Calculated properties

crystal  space group  case  method  result
Ac4Pd2Te8Th  I-4  -  HSE  calculated minimum direct band gap 1.60 eV
Ni5Th  P6/mmm  -  r²SCAN  ρ_calc 10.60 g cm⁻³; energy relative to the most stable decomposition products -55 meV per atom; energy of cohesion 5.23 eV atom⁻¹; DOS(EF) 0.78 per eV per atom
Al2Co3Rh3  P4/mmm  -  r²SCAN  mean atomic volume 12.5 A^3/atom
Hf3Ru8Sn2Ti3  Pm-3m  -  r²SCAN+rVV10  bulk modulus 225 GPa
AuCs2H2  I4/mmm  -  r²SCAN+rVV10, from the Fermi surface  mean intraband plasma frequency 1.84 eV
LuNpS2  R-3m  -  r²SCAN  mean atomic volume 21.0 A^3/atom
F4GaIn  Cmcm  -  HSE  calculated minimum direct band gap 4.13 eV
Co2Ge2U  I4/mmm  -  r²SCAN  E_f -0.41 eV atom⁻¹
CdNa2  P6_3/mmc  (20-23) surface  r²SCAN+rVV10  γ_surf 0.23 J m⁻²
Nb3Re5Ta2  P4/mmm  -  r²SCAN  G-modulus 150 GPa; tensile modulus 383 GPa
Ni3Pt2  R-3m  -  r²SCAN  bulk modulus 218 GPa
CaO12Si3V2Y2  I4_1/acd  -  r²SCAN  bulk modulus 164 GPa
Ni2O5Zn  C2/m  (20-1) surface  r²SCAN  γ_surf 0.48 J m⁻²
scheelite-type SrMoO4  I41/a  -  G₀W₀@r²SCAN  calculated QP gap at the G0W0 level 6.20 eV
LaCl2F  I4/m  -  r²SCAN+rVV10  ρ_calc 3.90 g cm⁻³; energy of cohesion 5.35 eV atom⁻¹
LaY3Hf2Ta2N10  P1  -  HSEsol  calculated band gap 0.80 eV
Mg5O36PtV12  P-1  non-spin-polarized  r²SCAN  ρ_calc 4.11 g cm⁻³; energy of cohesion 5.74 eV atom⁻¹
LiMgRhSn  F-43m  -  r²SCAN  net magnetic moment μ 0.00 μ_B/atom
N5ScTh3  P3m1  -  HSEsol  calculated minimum direct band gap 2.04 eV; calculated energy gap including spin-orbit interaction 1.82 eV; ρ_calc 9.20 g cm⁻³; energy relative to the most stable decomposition products 160 meV per atom
C2Pt2Zr3  R-3m  -  r²SCAN  E_f -0.84 eV atom⁻¹
RuTeTi  F-43m  (110) surface  r²SCAN  adsorption energy of the undissociated CH4 molecule with the r²SCAN meta-GGA -0.23 eV
lutetium molybdate  C2/c  (010) surface  r²SCAN  IP 8.19 eV
TlSbO2  C2/c  (010) surface  r²SCAN  IP 4.82 eV
Hf2SeSi2Zr  Pmmn  -  r²SCAN  ρ_calc 8.89 g cm⁻³; energy of cohesion 6.10 eV atom⁻¹; DOS(EF) 0.338 per eV per atom